Computed values

crystal & space group & theory & theoretical minimum direct band gap [eV] & density ρ [g cm⁻³] & decomposition energy (negative if stable) [meV atom⁻¹] \\
\hline
monoclinic As8 Mg2 Sr12 Te4 Zr1 & #3 & HSEsol & 1.53 & 4.55 & 60 \\